First-principles data

| Crystal | Symmetry | System | Theory | Remark | Result |
|---|---|---|---|---|---|
| LaYTa2O8 | C2 | +2% biaxial strain in the (001) plane, other dimensions held | r2SCAN | - | mh* (harmonic average over directions) 1.886 m0; strain energy 9.105 meV per atom; average in-plane stress (tensile positive) 5.580 GPa |
| Al6NbTi | Cmme | at 6 GPa | PBEsol | - | cell volume per atom 15.0 A^3/atom |
| Ru3Mo | Pmm2 | +2% uniaxial strain along [010], other dimensions held | TASK | - | density of states within about 0.2 eV of the Fermi energy 0.874 states/eV per atom; Fermi-surface average of vF 4.911 10⁵ m/s |
| HfAgZn6 | P4/mmm | - | r2SCAN-L | - | calculated bandgap energy 0.00 eV |
| BiCoRh2 | I4/mmm | spins 120° spiral | HSE12s | doubtful | total energy relative to the calculation initialised with parallel magnetic moments 51.15 meV per Co atom |
| Fe2AgSbTe4 | C2 | - | PBEsol+DMFT | - | highest long-lived on-site d-electron moment in the paramagnetic (PM) phase 2.841 μB; maximum short-time (τ = 0) d-shell moment 2.937 μB |
| purple plague (AuAl2) | Fm-3m | +2% uniaxial strain along [110] | r2SCAN+D3(BJ) | - | density of states within about 0.2 eV of the Fermi energy 0.291 states/eV per atom; Fermi-surface average of vF 11.17 10⁵ m/s; strain energy 2.602 meV per atom; uniaxial normal stress (compression negative) 2.599 GPa |
| HfFeF6 | R-3 | - | PBEsol+DMFT | - | highest long-lived on-site d-electron moment in the paramagnetic (PM) phase 3.915 μB; maximum short-time (τ = 0) d-shell moment 3.926 μB |